DFT results

| formula | space group | expt. | theory | result |
|---|---|---|---|---|
| perovskite TiYO$_{3}$ | - | ordered moment = 0.77 μB (powder, for Ti, low temperature, neutron diffraction) | vdW-DF-cx | spin moment of Ti 0.62 μB |
| Ti-Ga compound Ti$_{2}$Ga | P6$_{3}$/mmc | - | rVV10 | spin moment of Ti 0.00 μB |
| TiBr2 | P-3m1 | - | SCAN | spin moment of Ti 1.55 μB |
| CdI2-type TiCl2 | P-3m1 | - | HSEsol | spin moment of Ti 1.47 μB |
| spinel Ti$_{2}$LiO$_{4}$ | Fd$\bar{3}$m | - | r2SCAN+D4 | spin moment of Ti 0.20 μB |
| C14 Laves phase Cr$_{2}$Ti | - | - | rev-vdW-DF2 | spin moment of Ti 0.00 μB; spin moment of Cr 0.00 μB |
| A15 IrTi$_{3}$ | - | - | optB86b-vdW | spin moment of Ti 0.00 μB |
| TiNiSb | F-43m | - | DFT (LDA) | spin moment of Ti 0.00 μB |
| TiAu2 | I4/mmm | - | DFT-r2SCAN | spin moment of Ti 0.65 μB |
| Ti$_{2}$Na$_{2}$Sb$_{2}$O | I4/mmm | - | AM05 | spin moment of Ti 0.00 μB |
| TiOBr (titanium(III) oxybromide) | Pmmn | - | PBE0 | spin moment of Ti 0.68 μB |
| rhombohedral titanium(III) fluoride | - | - | OFR2 | spin moment of Ti 0.69 μB |
| hexagonal pentatitanium trisilicide | - | - | DFT-PBEsol | spin moment of Ti 0.00 μB |
| α-titanium sesquioxide | - | - | r2SCANh | spin moment of Ti 0.48 μB |
| Na2Ti2As2O | I4/mmm | - | HSE06+D3 | spin moment of Ti 0.52 μB |
| γ-titanium monoaluminide | - | - | optB86b-vdW | spin moment of Ti 0.00 μB |